Within rev-vdW-DF2//r²SCAN+rVV10, the reaction HfCl4 → HfCl3* + Cl* at a full inhibitor layer of hexafluoroacetylacetone (enol) (bound by Hhfac → C5HO2F6* + ½ H2; 2.0 per nm²), less one molecule per cell, on clean W(110) (1.48 nm² periodic slab model) (remark: not checked against measurements) is found to have an ETS relative to the separated reactants of -2.12 eV, a shift of the transition-state energy by the inhibitor, inhibited less uninhibited surface, each at its best site of 0.50 eV and a reaction energy to the adsorbed products, relative to the separated reactants of -2.31 eV. Within transition-state theory on rev-vdW-DF2//r²SCAN+rVV10, the reaction [C7H5O2]* + Ru(EtCp)2 → EtCp* + [C7H5O2]Ru(EtCp) (Ru(EtCp)2 = bis(ethylcyclopentadienyl)ruthenium) at a full inhibitor layer of benzoic acid (bound by PhCOOH + OH* → C7H5O2* + H2O; 0.7 per nm²) on SiOCH, modeled as methylated amorphous SiO2 with 2.8 Si-CH3 and 1.4 OH per nm² (supercell area 1.45 nm², p_gas = 10 Pa) (remark: not checked against measurements; a higher saddle may lie on the way; from a constrained structure, not a true saddle; one patch of a glass that a learned potential made; the slab may have a lower form; with estimated vibrations) is found to have a log10 of the net rate per site in s⁻¹ at 150 °C, ignoring competing reactions of -39.9, a log10 of the net rate per site in s⁻¹ at 250 °C, ignoring competing reactions of -32.5 and a log10 of the net rate per site in s⁻¹ at 350 °C, ignoring competing reactions of -27.5. Within PBE0-D3(BJ)//ωB97X-D3(BJ), the gas-phase dissociative ionization e⁻ + TaH2F → TaH2⁺ + F + 2 e⁻ (remark: not checked against measurements) is found to have a 0 K thermochemical limit for the reaction of 14.19 eV. Within r²SCAN, Cu_Ni at the Σ11 (113)[1-10] symmetric tilt grain boundary in CaF2-type NiSi2 (Γ = 1/0.72 atoms/nm²) (remark: not checked against measurements) is found to have a Rice-Wang change in work of separation per solute atom, solute at its most stable site on either fracture surface (negative if embrittling) of -0.72 eV, a work of separation with solute minus that without, per area (solute at the most stable site of either fracture surface) of -0.16 J/m² and a ΔE_seg,surf vs substitutional site in bulk NiSi2, most stable site on either fracture surface, negative if bound of -1.26 eV. AlN(10-10), with one F on each top Al and one H on each top N, after adsorbing 4.3 HF per nm² (in-plane supercell area: 0.93 nm2) was studied in r²SCAN+rVV10 (remark: a rebuilt layer, which a real surface needn't reach; from a provisional projection), where its mean N–Al back-bond ICOHP on the unmodified surface (bonds that stay intact, surface N later lifted and bonded to 2 added H) equals -5.49 eV and its ICOHP on the modified surface averaged over the intact backbonds to Al neighbors of a raised surface N bearing 2 added H equals -4.21 eV. Within B3LYP-D4/C-PCM, the second intermediate in the aqueous cleavage of the Si-N bond of Si(NH2)2F-NHSiH3 (a cluster model of silicon nitride) by water (helped by NH4⁺) (3 further explicit waters, etchant at 1 mol/L, associative path; at this point: adduct) is found to have a r(Si–N_leaving) of 1.717 Å, a d(Si–O) of the new bond of 1.879 Å and an entering group–reaction centre–leaving group bond angle of 89 degrees. The etch step (*Si)SiF3 → *SiF + SiF2(g) (SiF2 leaving) on Si(111) capped by a monolayer of H, one on each topmost Si (in-plane supercell area: 1.15 nm2) was studied in transition-state theory on ωB97M-V//r²SCAN+rVV10 (remark: r2SCAN+rVV10 missed its lab check on barriers; the products lie above the transition state), where its log10 of the first-order rate constant k (s⁻¹) for crossing the barrier at 25 °C equals -22.3, its log10 of the first-order rate constant k (s⁻¹) for crossing the barrier at 250 °C equals -7.0 and its log10 of the first-order rate constant k (s⁻¹) for crossing the barrier at 600 °C equals 1.1. Within r²SCAN-D4//ωB97X-D3(BJ), the gas-phase oxidative addition RhCp + SiH2Cl2 → Rh(SiH2Cl)CpCl (remark: the same calculation in ωB97M-V missed its lab check on transition metals' reaction enthalpies) is found to have a ΔH of reaction at 298 K of -201.6 kJ/mol. Within rev-vdW-DF2, the reaction TiI4* → TiI3* + I* on Si/Ti-terminated C54-TiSi2(131) (axes a < b < c) (remark: the saddle has no imaginary mode on a rigid slab; it probably has a faster way to split) is found to have a transition-state Ti–I bond length for the bond being broken of 3.20 Å, a q_Bader(ads) at the TS of -0.64 e and a ZPE(TS) − ZPE(reactant state) of -0.01 eV. Within r²SCAN with semicore states, an O atom (bonded to 3 In and 1 Ga at 1.88 to 2.47 Å) in amorphous indium gallium oxide with an atomic In:Ga ratio of 1:1 (sample 3, generated by quenching, no defect introduced) (remark: such values missed their lab check; a learned potential made the glass) is found to have a ¹⁷O C_Q of 3.95 MHz. Within optB88-vdW on rev-vdW-DF2 geometries, an ordered monolayer of the thiol C10H5F17S (R-SH → RS* + ½ H2, R = 1H,1H,2H,2H-perfluorodecyl) on clean Ag(111) (remark: this kind of calculation missed its lab check; without the metal adatoms that real thiolates bind) is found to have a most stable coverage by energy per molecule (among 2.32, 2.78 and 3.47) of 3.47 molecules/nm². Within r²SCAN-D4//ωB97X-D3(BJ), PtI2 → PtI + I (gas phase) (remark: not checked against measurements; includes a large, rough spin-orbit shift) is found to have a bond dissociation energy at 0 K of 3.14 eV. Within rev-vdW-DF2//r²SCAN+rVV10, the reaction Y(HCOO)3* + 3 H* (on O) → Y vacancy holding 3 H + Y(HCOO)3(g) at a top Y atom (originally bonded to 5 O) on clean Y2O3(111) slab with the bixbyite structure (in-plane supercell area: 1.94 nm2) (remark: not checked against measurements; a state may be metastable) is found to have an energy change on desorption of the etch product of 5.35 eV. aqueous [Ru(C10H8N2)(H2O)4]³⁺ (octahedral, doublet, ligand bound by 2 ring N; ligand, in any protonation state: 2,2′-bipyridine) was studied in B3LYP-D4/C-PCM with no outer waters, where its shortest bond length from Ru to the ligand's ring N equals 2.016 Å, its longest bond length from Ru to the ligand's ring N equals 2.028 Å, its minimum Ru–O(H2O) bond distance equals 2.027 Å and its longest Ru–water bond distance equals 2.143 Å. the (11-26) symmetric tilt grain boundary about the [1-100] axis in hcp Ru was studied in PBEsol + Landauer transport (remark: the same calculation in r2SCAN missed its lab check), where its areal resistance equals 0.578 fΩ m², its average electron reflection coefficient equals 50.3 % and its Landauer conductance divided by cross-sectional area equals 0.8703 ×10¹⁵ S/m². Within HSE, an O atom (bonded to 2 Si at 1.61 to 1.68 Å with an angle of 136°; 1.6 Å from the defect's centre; 0.2 Å into the Si from the Si/SiO2 interface at the channel's upper face) at a Si dangling bond (backed by two Si and one O) (charge +1; 0.9 Å into the Si from the Si/SiO2 interface at the channel's upper face) in a stack of La-doped HfO2/SiO2 on Si(001) (remark: one small model of the interface) is found to have a q_IAO(O) in the ground state of -0.85 e.